Formula; Symmetry; System; Functional; Result
CdSnO2; P2_1/m, monoclinic; -; r2SCAN meta-GGA; ΔHf -1.25 eV per atom
PdIr4Nb5; P4/mmm, tetragonal; -; MACE-MPA-0 (machine-learned potential); B0 239 GPa
HfRh4Ag2Si; P4/mmm; -; rMS-RPBEl; mean density of states in a window of roughly ±0.2 eV centred on EF 0.561 states/eV per atom
PtPd2Yb; P4/mmm, tetragonal; (001) in-plane biaxial strain of +1.6%; SevenNet-0 (machine-learned potential); "elastic strain energy 2.981 meV/atom; average in-plane normal stress (+ tensile, − compressive) 1.706 GPa"